DFT results

Within r2SCAN+SOC, the (11-20) surface of CsCaSbBr6 (P312) (14.7 Å film) (remark: doubtful: it includes the strain energy of another functional's geometry) is found to have a surface energy of 0.15 J/m2.

The (101̄0) surface plane of SrAu₂AgZn₂ (P3̄m1) (thickness t = 15.4 Å) was studied in LDA, where its density of states within about 0.2 eV of the Fermi level equals 0.367 states/eV per atom.

Hf2Al (I4/mcm) was studied in r2SCAN, where its lattice constant a equals 6.805 Å, its lattice constant c equals 5.242 Å, its density equals 10.51 g/cm³, its mean distance to the nearest neighbour equals 2.806 Å and its shortest distance between two atoms equals 2.621 Å. Measurements on it find a = 6.785, c = 5.385 Å (CuAl2 type) and a density of 10.283 g/cm³ (X-ray).

The (112̄0) surface plane of CsNaPH (P3m1) (thickness t = 5.1 Å) was studied in HSE06, where its calculated band gap equals 1.00 eV.

Within r2SCAN+D3(BJ), C substituting for N (site 1 of 3) in Y2Sc3InN6 (C2) (1 in 18) is found to have a substitution energy of 4.04 eV.

Within SOGGA, the (0 1 0) surface plane of Ca₆S₅ (C2/m) (thickness t = 6.0 Å) is found to have an ionization potential of 3.37 eV.

Sn substituting for Ge (5-fold site) in ThIr2Ge2 (Cmme) (1 in 12) was studied in PBEsol, where its density of states within about 0.4 eV of the Fermi level equals 0.515 states/eV per atom.

A neutral Ga vacancy (site 6 of 6) in Ga6NP5 (P3m1) (48-atom cell, from the pure elements) was studied in r2SCAN+rVV10 (remark: doubtful), where its formation energy equals 4.32 eV.